A neutral Zn-on-Ti antisite in ZnTiF6 (Fm-3m) (32-atom cell) was studied in DFT (r2SCAN) (remark: doubtful: a reported test of magnetic order or of stability may not show what is said of it), where its mean outward shift of the defect site's first shell of neighbours equals 0.075 Å and its largest shift of a host atom equals 0.075 Å. Within r2SCAN+SOC, niobium on the titanium site in TiCoAl (I4mm, no. 107) (site fraction 1/9) is found to have a density of states within about 0.4 eV of the Fermi level of 0.876 states/eV per atom.